When the gas-phase reaction [MoEt5]2 → 2 MoEt5 is calculated with ωB97M(2)//PBE0-D3(BJ) (remark: not checked against measurements; a ground state's spin is unsure; the dimer is a loose pair), the dissociation enthalpy (T = 298 K) is 24.1 kJ/mol. We ran CCSD(T)//PBE0-D3(BJ) on the gas-phase reaction [Ag(NEt2)]2 → 2 Ag(NEt2) (remark: not checked against measurements) and found that its dissociation enthalpy (T = 298 K) is 208.9 kJ/mol. We ran r2SCAN-D4//PBE0-D3(BJ) on the gas-phase reaction [TiMe4]2 → 2 TiMe4 (remark: not checked against measurements) and found that its dissociation enthalpy (T = 298 K) is 0.0 kJ/mol. When the gas-phase reaction [SrCl2]2 → 2 SrCl2 is calculated with PBE0-D3(BJ) (remark: not checked against measurements), the dissociation enthalpy (T = 298 K) is 231.5 kJ/mol and the reaction entropy change at 298 K, 1 bar is 175 J/(mol K). We ran rev-vdW-DF2//PBE0-D3(BJ) on the gas-phase reaction Mo2O4I4 → 2 MoO2I2 (remark: not checked against measurements) and found that its ΔH_298 of dissociation is 18.7 kJ/mol. We ran r2SCAN-D4//PBE0-D3(BJ) on the gas-phase reaction [NbBr5]2 → 2 NbBr5 (remark: not checked against measurements) and found that its dissociation enthalpy (T = 298 K) is 38.0 kJ/mol. When the gas-phase reaction [Cd(NEt2)2]2 → 2 Cd(NEt2)2 is calculated with ωB97M(2)//PBE0-D3(BJ) (remark: not checked against measurements), the dissociation enthalpy (T = 298 K) is 142.9 kJ/mol. We ran ωB97M(2)//PBE0-D3(BJ) on the gas-phase reaction [CdF2]2 → 2 CdF2 (remark: not checked against measurements) and found that its dissociation enthalpy (T = 298 K) is 138.1 kJ/mol. When the gas-phase reaction [Hf(iPr)4]2 → 2 Hf(iPr)4 is calculated with PBE0-D3(BJ) (remark: not checked against measurements; the dimer is a loose pair), the dissociation enthalpy (T = 298 K) is 31.6 kJ/mol and the reaction entropy change at 298 K, 1 bar is 210 J/(mol K). We ran ωB97M(2)//PBE0-D3(BJ) on the gas-phase reaction Zr2I8 → 2 ZrI4 (remark: not checked against measurements) and found that its ΔH_298 of dissociation is 40.8 kJ/mol. When the gas-phase reaction [NbMe5]2 → 2 NbMe5 is calculated with ωB97M(2)//PBE0-D3(BJ) (remark: not checked against measurements; the dimer is a loose pair), the dissociation enthalpy (T = 298 K) is 12.1 kJ/mol. We ran PBE0-D3(BJ) on the gas-phase reaction [GaHCl2]2 → 2 GaHCl2 (remark: not checked against measurements) and found that its dissociation enthalpy (T = 298 K) is 99.0 kJ/mol and its reaction entropy change at 298 K, 1 bar is 168 J/(mol K).